[r²SCAN] ZrMnRu2 (space group P4/mmm): Zr 4d projected DOS at the Fermi level (states/eV per Zr atom) = 0.23, Mn 3d projected DOS at the Fermi level (states/eV per Mn atom) = 0.26, Ru 4d projected DOS at the Fermi level (states/eV per Ru atom) = 0.51
[r²SCAN] CaY2InN (space group P4/mmm): Ca 3d projected DOS at the Fermi level (states/eV per Ca atom) = 0.057, Y 4d projected DOS at the Fermi level (states/eV per Y atom) = 0.14, In 5s projected DOS at the Fermi level (states/eV per In atom) = 0.002, In 5p projected DOS at the Fermi level (states/eV per In atom) = 0.052, N 2p projected DOS at the Fermi level (states/eV per N atom) = 0.004
[r²SCAN] Sr3Au4Zn2In2 (space group P-3m1): Sr 4d projected DOS at the Fermi level (states/eV per Sr atom) = 0.56, Au 5d projected DOS at the Fermi level (states/eV per Au atom) = 0.060, Zn 3d projected DOS at the Fermi level (states/eV per Zn atom) = 0.004, In 5s projected DOS at the Fermi level (states/eV per In atom) = 0.066, In 5p projected DOS at the Fermi level (states/eV per In atom) = 0.61
[r²SCAN] YFeB4 (space group Pbam): Y 4d projected DOS at the Fermi level (states/eV per Y atom) = 0.15, Fe 3d projected DOS at the Fermi level (states/eV per Fe atom) = 0.60, B 2p projected DOS at the Fermi level (states/eV per B atom) = 0.098
[r²SCAN] Fe10ZnAl5 (space group I422): Fe 3d projected DOS at the Fermi level (states/eV per Fe atom) = 0.39, Zn 3d projected DOS at the Fermi level (states/eV per Zn atom) = 0.008, Al 3p projected DOS at the Fermi level (states/eV per Al atom) = 0.17
[r²SCAN] GdPt2Si (space group Pnma): Gd 5d projected DOS at the Fermi level (states/eV per Gd atom) = 0.47, Gd 4f projected DOS at the Fermi level (states/eV per Gd atom) = 0.022, Pt 5d projected DOS at the Fermi level (states/eV per Pt atom) = 0.17, Si 3p projected DOS at the Fermi level (states/eV per Si atom) = 0.27
[r²SCAN] Y4Pd15Bi (space group P4/mmm): Y 4d projected DOS at the Fermi level (states/eV per Y atom) = 0.26, Pd 4d projected DOS at the Fermi level (states/eV per Pd atom) = 0.11, Bi 6s projected DOS at the Fermi level (states/eV per Bi atom) = 0.019, Bi 6p projected DOS at the Fermi level (states/eV per Bi atom) = 0.35
[r²SCAN] La3PtIn3Ge2 (space group P-62m): La 5d projected DOS at the Fermi level (states/eV per La atom) = 0.66, La 4f projected DOS at the Fermi level (states/eV per La atom) = 0.084, Pt 5d projected DOS at the Fermi level (states/eV per Pt atom) = 0.33, In 5s projected DOS at the Fermi level (states/eV per In atom) = 0.075, In 5p projected DOS at the Fermi level (states/eV per In atom) = 0.27, Ge 4s projected DOS at the Fermi level (states/eV per Ge atom) = 0.053
[r²SCAN] CaAl3 (space group Pmmn): Ca 3d projected DOS at the Fermi level (states/eV per Ca atom) = 0.37, Al 3p projected DOS at the Fermi level (states/eV per Al atom) = 0.26
[r²SCAN] Nb3GaN (space group Cmcm): Nb 4d projected DOS at the Fermi level (states/eV per Nb atom) = 0.65, Ga 4s projected DOS at the Fermi level (states/eV per Ga atom) = 0.013, Ga 4p projected DOS at the Fermi level (states/eV per Ga atom) = 0.12, N 2p projected DOS at the Fermi level (states/eV per N atom) = 0.10
[r²SCAN] Y4Al2P (space group C2/m): Y 4d projected DOS at the Fermi level (states/eV per Y atom) = 0.87, Al 3p projected DOS at the Fermi level (states/eV per Al atom) = 0.36, P 3p projected DOS at the Fermi level (states/eV per P atom) = 0.069
[r²SCAN] V2Fe4GeSi (space group P4/mmm): V 3d projected DOS at the Fermi level (states/eV per V atom) = 0.41, Fe 3d projected DOS at the Fermi level (states/eV per Fe atom) = 0.38, Ge 4s projected DOS at the Fermi level (states/eV per Ge atom) = 0.009, Ge 4p projected DOS at the Fermi level (states/eV per Ge atom) = 0.10, Si 3p projected DOS at the Fermi level (states/eV per Si atom) = 0.11
[r²SCAN+rVV10] La3Te2S (space group P-3m1): La 5d projected DOS at the Fermi level (states/eV per La atom) = 0.93, La 4f projected DOS at the Fermi level (states/eV per La atom) = 0.22, Te 5s projected DOS at the Fermi level (states/eV per Te atom) = 0.003, Te 5p projected DOS at the Fermi level (states/eV per Te atom) = 0.085, S 3p projected DOS at the Fermi level (states/eV per S atom) = 0.052
[r²SCAN] NbCo6Al5 (space group Cmmm): Nb 4d projected DOS at the Fermi level (states/eV per Nb atom) = 0.54, Co 3d projected DOS at the Fermi level (states/eV per Co atom) = 0.38, Al 3p projected DOS at the Fermi level (states/eV per Al atom) = 0.15
[r²SCAN] ScNiSb (space group P63/mmc): Sc 3d projected DOS at the Fermi level (states/eV per Sc atom) = 0.55, Ni 3d projected DOS at the Fermi level (states/eV per Ni atom) = 0.63, Sb 5s projected DOS at the Fermi level (states/eV per Sb atom) = 0.006, Sb 5p projected DOS at the Fermi level (states/eV per Sb atom) = 0.29
[r²SCAN+rVV10] La3PdN (space group P2/m): La 5d projected DOS at the Fermi level (states/eV per La atom) = 0.61, La 4f projected DOS at the Fermi level (states/eV per La atom) = 0.058, Pd 4d projected DOS at the Fermi level (states/eV per Pd atom) = 0.13, N 2p projected DOS at the Fermi level (states/eV per N atom) = 0.077